Task: estimate the r²SCAN+rVV10 with HSE06 band edges result for the BaSiF₆(112̄0) [R3̄m]/CuRhO₂(011̄2) [R3̄m] heterointerface.
Answer: band offset VBM(BaSiF₆) − VBM(CuRhO₂) -4.74 eV and band offset CBM(BaSiF₆) − CBM(CuRhO₂) 3.28 eV

Q: What does r²SCAN+rVV10 with HSE06 band edges give for the BiF₃(010) [Pnma]/Na₃OCl(100) [Pm3̄m] heterointerface?
A: The band offset VBM(BiF₃) − VBM(Na₃OCl) is -2.70 eV.

Task: estimate the r²SCAN+rVV10 with HSE06 band edges result for C2/m ZnV2O6(201) on P63/mmc MoTe2(0001).
Answer: band offset VBM(ZnV₂O₆) − VBM(MoTe₂) -2.83 eV and band offset CBM(ZnV₂O₆) − CBM(MoTe₂) -0.451 eV

Task: estimate the r²SCAN+rVV10 with HSE06 band edges result for the GaSe(0001) [P6̄m2]/MoO₃(100) [Pnma] heterointerface.
Answer: band offset VBM(GaSe) − VBM(MoO₃) 2.89 eV and band offset CBM(GaSe) − CBM(MoO₃) 1.46 eV

Task: estimate the r²SCAN+rVV10 with HSE06 band edges result for P63mc ZnO(11-20) on C2/c Y2MoO6(100).
Answer: band offset VBM(ZnO) − VBM(Y₂MoO₆) 0.151 eV and band offset CBM(ZnO) − CBM(Y₂MoO₆) -0.658 eV

Task: estimate the r²SCAN+rVV10 with HSE06 band edges result for the Zn₂SnO₄(001) [Imma] [spinel (100)]/YCuO₂(112̄2) [P6₃/mmc] heterointerface.
Answer: band offset VBM(Zn₂SnO₄) − VBM(YCuO₂) -1.09 eV and band offset CBM(Zn₂SnO₄) − CBM(YCuO₂) -2.20 eV

Task: estimate the r²SCAN+rVV10 with HSE06 band edges result for F-43m GaSb(110) on Fm-3m CaSe(100).
Answer: band offset VBM(GaSb) − VBM(CaSe) 1.46 eV and band offset CBM(GaSb) − CBM(CaSe) -0.771 eV

Q: What does r²SCAN+rVV10 with HSE06 band edges give for the LiF(100) [Fm3̄m]/SiGe(110) [F4̄3m] heterointerface?
A: The band offset VBM(LiF) − VBM(SiGe) is -4.45 eV and the band offset CBM(LiF) − CBM(SiGe) is 6.39 eV.

Q: What does r²SCAN+rVV10 with HSE06 band edges give for the Cs₂S(001) [Pnma]/SrTiO₃(100) [Pm3̄m] heterointerface?
A: The band offset VBM(Cs₂S) − VBM(SrTiO₃) is 2.13 eV and the band offset CBM(Cs₂S) − CBM(SrTiO₃) is 2.01 eV.

Q: What does r²SCAN+rVV10 with HSE06 band edges give for I-42d ZnGeAs2(110) on Fm-3m SrTe(100)?
A: The band offset VBM(ZnGeAs₂) − VBM(SrTe) is 0.810 eV and the band offset CBM(ZnGeAs₂) − CBM(SrTe) is -0.367 eV.

Q: What does r²SCAN+rVV10 with HSE06 band edges give for the Rb₂PtS₂(001) [Immm]/Gd₂O₃(110) [Ia3̄] heterointerface (remark: 4f levels left out)?
A: The band offset VBM(Rb₂PtS₂) − VBM(Gd₂O₃) is 1.78 eV and the band offset CBM(Rb₂PtS₂) − CBM(Gd₂O₃) is -1.21 eV.

Q: What does r²SCAN+rVV10 with HSE06 band edges give for Fm-3m PbSe(100) on P-3m1 CaMg2N2(0001)?
A: The band offset VBM(PbSe) − VBM(CaMg₂N₂) is 0.200 eV and the band offset CBM(PbSe) − CBM(CaMg₂N₂) is -2.80 eV.

Task: estimate the r²SCAN+rVV10 with HSE06 band edges result for the La₂O₃(011̄1) [P3̄m1]/BaCu₂S₂(101) [Pnma] heterointerface.
Answer: band offset VBM(La₂O₃) − VBM(BaCu₂S₂) -2.33 eV and band offset CBM(La₂O₃) − CBM(BaCu₂S₂) 0.910 eV

Q: What does r²SCAN+rVV10 with HSE06 band edges give for the Ca₄P₂O(101) [I4/mmm]/Bi₂Te₃(0001) [R3̄m] heterointerface?
A: The band offset VBM(Ca₄P₂O) − VBM(Bi₂Te₃) is 0.747 eV and the band offset CBM(Ca₄P₂O) − CBM(Bi₂Te₃) is 2.52 eV.

Task: estimate the r²SCAN+rVV10 with HSE06 band edges result for the CaMg₂As₂(0001) [P3̄m1]/Rb₂CaH₄(001) [I4/mmm] heterointerface.
Answer: band offset VBM(CaMg₂As₂) − VBM(Rb₂CaH₄) 2.51 eV and band offset CBM(CaMg₂As₂) − CBM(Rb₂CaH₄) -0.0728 eV

Q: What does r²SCAN+rVV10 with HSE06 band edges give for the BiOF(001) [P4/nmm]/Cu₃NbS₄(100) [P4̄3m] heterointerface?
A: The band offset VBM(BiOF) − VBM(Cu₃NbS₄) is -2.18 eV and the band offset CBM(BiOF) − CBM(Cu₃NbS₄) is -0.552 eV.

Q: What does r²SCAN+rVV10 with HSE06 band edges give for the Ba₂CaWO₆(001) [I4/m]/InP(100) [F4̄3m] heterointerface, fit 2?
A: The band offset VBM(Ba₂CaWO₆) − VBM(InP) is -2.27 eV and the band offset CBM(Ba₂CaWO₆) − CBM(InP) is 0.588 eV.

In the lab, the interface of Si with CuInS2 shows a valence band offset of 0.08 eV (in size, core-level XPS).
Task: estimate the r²SCAN+rVV10 with HSE06 band edges result for the Si(111) [Fd3̄m]/CuInS₂(101) [I4̄2d] heterointerface, fit 3.
Answer: band offset VBM(Si) − VBM(CuInS₂) 0.521 eV and band offset CBM(Si) − CBM(CuInS₂) 0.449 eV

Q: What does r²SCAN+rVV10 with HSE06 band edges give for the SrGeTeO₆(112̄2) [P312]/Ag₅SbS₄(110) [Cmc2₁] heterointerface?
A: The band offset VBM(SrGeTeO₆) − VBM(Ag₅SbS₄) is -2.37 eV and the band offset CBM(SrGeTeO₆) − CBM(Ag₅SbS₄) is 1.39 eV.

Q: What does r²SCAN+rVV10 with HSE06 band edges give for P-4m2 InGaAs2(001) [zincblende (100)] on P4/nmm LaOBr(001)?
A: The band offset VBM(InGaAs₂) − VBM(LaOBr) is 2.87 eV and the band offset CBM(InGaAs₂) − CBM(LaOBr) is -1.60 eV.

Task: estimate the r²SCAN+rVV10 with HSE06 band edges result for P-4m2 InGaSb2(100) [zincblende (110)] on Ia-3 La2O3(110).
Answer: band offset VBM(InGaSb₂) − VBM(La₂O₃) 2.40 eV and band offset CBM(InGaSb₂) − CBM(La₂O₃) -2.40 eV

Task: estimate the r²SCAN+rVV10 with HSE06 band edges result for the Ag₂O₃(010) [Fdd2]/MgCl₂(0001) [P3̄m1] heterointerface.
Answer: band offset VBM(Ag₂O₃) − VBM(MgCl₂) 1.86 eV and band offset CBM(Ag₂O₃) − CBM(MgCl₂) -3.44 eV

Q: What does r²SCAN+rVV10 with HSE06 band edges give for the ZnS(100) [F4̄3m]/Ta₃N₅(110) [Cmcm] heterointerface?
A: The band offset VBM(ZnS) − VBM(Ta₃N₅) is 0.563 eV and the band offset CBM(ZnS) − CBM(Ta₃N₅) is 1.73 eV.

Q: What does r²SCAN+rVV10 with HSE06 band edges give for the KBr(100) [Fm3̄m]/BN(110) [F4̄3m] heterointerface?
A: The band offset VBM(KBr) − VBM(BN) is 1.29 eV and the band offset CBM(KBr) − CBM(BN) is 1.01 eV.

Q: What does r²SCAN+rVV10 with HSE06 band edges give for the Cs₂PtC₂(101̄0) [P3̄m1]/Cu₂ZnSnS₄(001) [I4̄] heterointerface, fit 3?
A: The band offset VBM(Cs₂PtC₂) − VBM(Cu₂ZnSnS₄) is 0.839 eV and the band offset CBM(Cs₂PtC₂) − CBM(Cu₂ZnSnS₄) is 1.02 eV.

Q: What does r²SCAN+rVV10 with HSE06 band edges give for the SiO₂(101) [I4̄2d]/CaF₂(111) [Fm3̄m] heterointerface?
A: The band offset VBM(SiO₂) − VBM(CaF₂) is 0.310 eV and the band offset CBM(SiO₂) − CBM(CaF₂) is -1.35 eV.

Q: What does r²SCAN+rVV10 with HSE06 band edges give for the InGaO₃(112̄0) [P6₃/mmc]/Ba₂CaWO₆(001) [I4/m] heterointerface?
A: The band offset VBM(InGaO₃) − VBM(Ba₂CaWO₆) is 0.686 eV and the band offset CBM(InGaO₃) − CBM(Ba₂CaWO₆) is -0.262 eV.

Q: What does r²SCAN+rVV10 with HSE06 band edges give for the CaSc₂O₄(001) [Pnma]/LaP(100) [Fm3̄m] heterointerface?
A: The band offset VBM(CaSc₂O₄) − VBM(LaP) is -3.26 eV and the band offset CBM(CaSc₂O₄) − CBM(LaP) is 1.86 eV.

Q: What does r²SCAN+rVV10 with HSE06 band edges give for the Bi₂SiO₅(100) [Cmc2₁]/Ge₂ON₂(110) [Cmc2₁] heterointerface?
A: The band offset VBM(Bi₂SiO₅) − VBM(Ge₂ON₂) is 0.147 eV and the band offset CBM(Bi₂SiO₅) − CBM(Ge₂ON₂) is -0.574 eV.

Q: What does r²SCAN+rVV10 with HSE06 band edges give for the SiC(110) [F4̄3m]/RbLaO₂(101̄4) [R3̄m] heterointerface?
A: The band offset VBM(SiC) − VBM(RbLaO₂) is -0.230 eV and the band offset CBM(SiC) − CBM(RbLaO₂) is -2.75 eV.

Q: What does r²SCAN+rVV10 with HSE06 band edges give for the Na₂O(111) [Fm3̄m]/Ge(111) [Fd3̄m] heterointerface?
A: The band offset VBM(Na₂O) − VBM(Ge) is -2.00 eV and the band offset CBM(Na₂O) − CBM(Ge) is 0.917 eV.

Q: What does r²SCAN+rVV10 with HSE06 band edges give for the Sr₂Si(001) [Pnma]/AlInN₂(010) [Pmc2₁] [wurtzite (10-10)] heterointerface, fit 2?
A: The band offset VBM(Sr₂Si) − VBM(AlInN₂) is 1.60 eV and the band offset CBM(Sr₂Si) − CBM(AlInN₂) is -0.120 eV.